interstitial H near the interface of SiO2 on Si(110), 7.7 Å into the Si from interface 1, bonded to 2 Si at charge +1, bonded to 1 Si at charge -1 / HSE06 (remark: one site in one model) / net spin polarization N↑ − N↓ in charge state -1 0.00 μB / shortest bond length of the H atom, to Si, charge state -1 1.7 Å / q_IAO(H), charge state -1 -0.25 e
Si vacancy near the SiO2/4H-SiC interface, with SiO2 on both polar faces, z = 3.2 Å on the 4H-SiC side of interface 1 (Si-face (0001) 4H-SiC against SiO2), bonded to 4 C atoms / HSE06 (remark: one site in one model) / net spin polarization N↑ − N↓ in charge state -1 3 μB / shortest C-C distance across the vacancy in charge state -1 3.34 Å / peak single-atom spin from Hirshfeld population analysis, on C, in the -1 charge state 0.50 μB
unsupported single-layer h-BN containing one N monovacancy (V_N) with a single O atom on it, the relaxed defect's two sides differ, and one is called the upper, where it lands from above / RPBE-D3(0) on r²SCAN+rVV10 geometries / magnetic moment from the integrated net spin density 1 μB
monolayer 2H-MoTe2:V (free-standing), V on the Mo site with an adjacent vacancy of Te / HSE06 (remark: may be a broken-symmetry spin state; such sites, shapes and spins missed their lab check) / total spin magnetisation (q = 0) 3 μB / total spin magnetisation (q = -1) 2 μB
O vacancy near the Al2O3/4H-SiC(0001) interface, 4.8 Å deep in a-Al2O3 on Si-face 4H-SiC (0001), interface 1, 4 Al neighbours / HSE06 (remark: one site in one model) / net spin polarization N↑ − N↓ in charge state +2 0.00 μB / shortest Al-Al distance across the vacancy in charge state +2 2.89 Å
missing O atom near the interface of amorphous SiO2 with amorphous InGaZnO4, within a-SiO2, 5.6 Å beyond interface 2, first shell of 2 Si / HSE06 (remark: one site in one model) / net spin polarization N↑ − N↓ in charge state +2 0.00 μB / shortest Si-Si distance across the vacancy in charge state +2 4.16 Å
interstitial H near the Si4O5N2/Si(001) interface, 5.5 Å into Si from interface 1, 2 Si bonds at q = +1, 1 Si bonds at q = -1 / HSE06 (remark: one site in one model) / net spin polarization N↑ − N↓ in charge state 0 1 μB / shortest bond length of the H atom, to Si, charge state 0 1.632 Å / q_IAO(H), charge state 0 -0.10 e / peak single-atom spin from Hirshfeld population analysis, on Si, in the 0 charge state 0.22 μB
interstitial H near the HfO2/Si(001) interface, 2.2 Å into the amorphous HfO2 from interface 1, the upper (001) face of Si against HfO2, bonded to 1 O at charge +1, bonded to 1 Hf + 1 Si at charge -1 / HSE06 (remark: one site in one model) / net spin polarization N↑ − N↓ in charge state +1 0.00 μB / shortest bond length of the H atom, to O, charge state +1 0.965 Å / q_IAO(H), charge state +1 0.38 e
near-interfacial H_i defect in an a-HfO2/a-InGa3Zn2O8 stack, 0.9 Å from interface 1 in a-InGa3Zn2O8, bonded to 1 O for q = +1 and to 1 O for q = -1 / HSE06 (remark: one site in one model; the H stays a proton, with its electrons on the stack's own atoms) / net spin polarization N↑ − N↓ in charge state -1 0.00 μB / shortest bond length of the H atom, to O, charge state -1 0.971 Å / q_IAO(H), charge state -1 0.36 e
interstitial Mg atom in a-SiC:H with 42% H, total cell charge 0, mean over cells of the lowest-energy site / r2SCAN (remark: the glass is a bond-switching model) / spin moment of the whole cell (N↑ − N↓) 0 μB
one NO molecule on free-standing monolayer h-BN with a six-atom hole (one ring) whose 6 rim atoms each carry one H, in its physisorption well / RPBE-D3(0) on r²SCAN+rVV10 geometries (remark: the molecule can also react with the sheet) / magnetic moment from the integrated net spin density 1 μB
near-interfacial H_i defect in an a-Al2O3/a-InGaZn4O7 stack, 4.5 Å from interface 1 in a-Al2O3, bonded to 1 O for q = +1 and to 2 Al for q = -1 / HSE06 (remark: one site in one model) / net spin polarization N↑ − N↓ in charge state 0 1 μB / q_IAO(H), charge state 0 0.07 e / peak single-atom spin from Hirshfeld population analysis, on H, in the 0 charge state 0.61 μB
substitutional N on an O site with added F near the amorphous Al2O3/amorphous InGaZnO4 interface, 0.2 Å into the a-InGaZnO4 from interface 1 / HSE06 (remark: one site in one model; its depth differs with its charge) / net spin polarization N↑ − N↓ in charge state +3 1 μB / peak single-atom spin from Hirshfeld population analysis, on N, in the +3 charge state 0.53 μB
N vacancy in the near-interface region of Si3N4 on polar-face GaN, 5.1 Å from the Ga-face GaN (0001) interface (interface 1) into the amorphous Si3N4, bonded to 3 Si / HSE06 (remark: one site in one model) / net spin polarization N↑ − N↓ in charge state +1 0.00 μB / shortest Si-Si distance across the vacancy in charge state +1 2.26 Å
interstitial H near the interface of h-BN on monolayer MoS2, 0.5 Å into the h-BN from interface 1, bonded to 1 N at charge +1, bonded to 1 S at charge -1 / HSE06+D3(BJ) (remark: one site in one model) / net spin polarization N↑ − N↓ in charge state -1 0.00 μB / shortest bond length of the H atom, to S, charge state -1 1.392 Å / q_IAO(H), charge state -1 0.01 e
unsupported single-layer h-BN containing one B monovacancy (V_B) with a single Se atom on it, at the penetration transition state / r²SCAN+rVV10 / magnetic moment from the integrated net spin density 1 μB